With MS-PBEl, we obtain for the (11-20) surface of trigonal AlWN₂ (P3m1, no. 156) (4.5 Å film) an EA of 3.17 eV.

With r2SCAN, we obtain for triclinic Sn₂K₃RbI₁₂ (P1, no. 1) an average bond length from Rb to its 8 closest atoms of 3.800 angstrom.

Calculations on the (100) surface of tetragonal Ta₂TiSi₂ (P4/mbm, no. 127) (13.2 Å film) with BEEF-vdW yield a DOS within ~0.2 eV of EF of 0.623 states/eV per atom.

With LDA, we obtain for the (101) surface of tetragonal RuSrPF (P4/nmm, no. 129) (14.5 Å film) a WF of 4.19 eV.

With PBEsol, we obtain for a gold substitutional on platinum in rhombohedral Ni₃Pt₂ (R-3m, no. 166) (25% Au) a DOS within ~0.4 eV of EF of 1.409 states/eV per atom, a spin polarization around the Fermi energy of -56.39 %, a net μ_spin per cell of 4.902 μB and a maximum spin magnetic moment on a single atom of 0.782 μB.

With GAM, we obtain for a neutral vacant cobalt site in tetragonal Co₂MnSi (P4/mmm, no. 123) (32-atom cell) a DOS within ~0.4 eV of EF of 0.600 states/eV per atom, a net μ_spin per cell of 37.76 μB and a maximum spin magnetic moment on a single atom of 3.319 μB.

With HSE06, we obtain for a neutral vacant nickel site in orthorhombic NiCrGe (Cmcm, no. 63) (24-atom cell, from the pure elements) (remark: doubtful: it includes the strain energy of another functional's geometry) an E_form of 0.72 eV.

With r2SCAN, we obtain for Fe substituting for Mo in MoNi5 (F-43m) (1 in 4) a DOS within ~0.4 eV of EF of 0.919 states/eV per atom, a spin polarization around the Fermi energy of -15.29 %, a net μ_spin per cell of 9.327 μB and a maximum spin magnetic moment on a single atom of 3.435 μB.

With PBEsol, we obtain for Cu3Au-type Cu₃Pd a calculated band gap Eg of 0.00 eV. Experimentally, Cu3Pd (Fm-3m) has a band gap of 0 eV (a metal, no gap).

With HSEsol+SOC, we obtain for the (0001) surface of hexagonal Sn₂Ta (P6₄22, no. 181) (14.8 Å film) a DOS within ~0.2 eV of EF of 0.498 states/eV per atom.

Calculations on monoclinic Al₄Ga₃InSb₈ (C2, no. 5) with PET-OMAD-S (machine-learned potential) yield a GH of 27.25 GPa, a VRH Young's modulus of 69.02 GPa, a highest phonon frequency at q = 0 for the cell used in the calculation of 321.4 cm⁻¹, a Voigt-Reuss-Hill Poisson ratio ν_VRH of 0.267, a Vickers hardness (empirical model) of 4.114 GPa and an isotropic aggregate VP of 4.165 km/s.

With r2SCAN, we obtain for W substituting for Al in Nb2AlC MAX phase (P63/mmc) (1 in 8) a DOS within ~0.4 eV of EF of 0.399 states/eV per atom.

With r2SCAN, we obtain for a lead substitutional on zirconium in rhombohedral Zr₃N₂ (R-3c, no. 167) (8.33% Pb) a DOS within ~0.4 eV of EF of 0.453 states/eV per atom.

Calculations on monoclinic B₈As₃P₅ (Cm, no. 8) with r2SCAN yield an average volume per atom of 12.4 Å³ per atom.

With r²SCAN+SOC, we obtain for a bromine substitutional on selenium (4-fold site) in rhombohedral Mo₆LaSe₈ (R-3, no. 148) (1 in 16) (remark: doubtful: it includes the strain energy of another functional's geometry) a ΔE_sub of 0.15 eV.

Calculations on a palladium substitutional on aluminum (4-fold site) in orthorhombic Ca₂Al₂O₅ (dicalcium aluminate) (Ima2, no. 46) (1 in 8) with HSE06 yield a calculated max. energy gap near EF of 2.796 eV, a calculated HOMO-LUMO gap of 1.580 eV, a net μ_spin per cell of 1 μB and a maximum spin magnetic moment on a single atom of 0.507 μB.